Calculated properties

V2WCr in Fm-3m | r2SCAN | total magnetic moment per atom 0.00 μ_B/atom
AlTaN2 in P6_3/mmc | r2SCANh | total magnetic moment per atom 0.00 μ_B/atom
TlAgMgHgS4 in I-4, (1 2 3) face | r2SCAN (remark: may be polar) | surface energy 0.46 J/m2
Pd5AuGe in P4/mmm, B interstitial defect (B_i) | r2SCAN | difference in total cell magnetic moment (with minus without one interstitial B atom) 0.00 μB